Calculated properties

We ran LAK ΔSCF on r2SCAN geometries on a Ga atom (neighbours O at 1.86, 1.89 and 1.91 Å; H at 1.63 Å; nearest metal Zn at 2.69 Å; 1.63 Å from the defect) at an O vacancy holding one H (charge -1; as H on metal; the missing O was bonded to 1 In, 1 Ga and 1 Zn; nearest metals In at 1.5 Å, Ga at 1.7 Å, Zn at 1.9 Å, Zn at 3.4 Å and Zn at 3.4 Å) in reduced-density amorphous InGaZnO4 (ρ = 5.24 g cm⁻³) (remark: not checked against measurements; a learned potential made the glass; metals trap two of the electrons, and in HSE06 such forms are almost never as stable as charge +1; without the cell's charged background, about 0.2 eV higher per unit of positive charge) and found that its Ga 2p binding energy relative to the average for gallium in the defect-free film is -0.07 eV. When a Ga atom (with a share of the trapped electrons; neighbours O at 1.84, 1.89 and 1.93 Å; nearest metal Ga at 2.49 Å; 1.61 Å from the defect) at an O vacancy (charge 0; the missing O was bonded to 3 Ga; nearest metals Ga at 1.6 Å, Ga at 1.6 Å, Ga at 3.0 Å, Ga at 3.1 Å and Ga at 3.8 Å) in Ga2O3 (amorphous) is calculated with r2SCAN ΔSCF (remark: not checked against measurements; a learned potential made the glass), the Ga 2p binding energy relative to the average for gallium in the defect-free film is -0.37 eV.